Computed values

Cu7Pd2 (P-31m) was studied in PET-OMat-S (machine-learned potential), where its elastic stiffness coefficient c44 equals 47.15 GPa, its ν (Hill average) equals 0.348, its polycrystalline longitudinal sound velocity equals 4.757 km/s, its transverse acoustic velocity vT in polycrystalline form equals 2.297 km/s and its θD from elastic constants equals 329.4 K.

Within MS2, a 2D slab of ReS2Se2Ta (remark: doubtful) is found to have an electron affinity (EA) of 4.62 eV.

hafnium pentatelluride (Cmcm) ([100] axis strained uniaxially by -4.5%) was studied in SCAN+rVV10, where its strain-induced change in total energy equals 15.98 meV atom⁻¹ and its tension-positive uniaxial stress equals -3.175 GPa.

Within DFT (PBEsol), Rb2SrZn2S4 (C2/m) is found to have an enthalpy of formation of -1.27 eV atom⁻¹.